First-principles data

Within PBEsol on HSE06 geometries, the Ca-Si pair (Ca_Ga–Si_Ga) in wurtzite gallium nitride (charge +1, spin 1/2, about C1 symmetry) is found to have a total spin-up minus spin-down population of the Ca atoms of 0.03 electrons, a total spin-up minus spin-down population of the Ga atoms of 0.00 electrons, a total spin-up minus spin-down population of the N atoms of 0.97 electrons and a total spin-up minus spin-down population of the Si atoms of 0.00 electrons.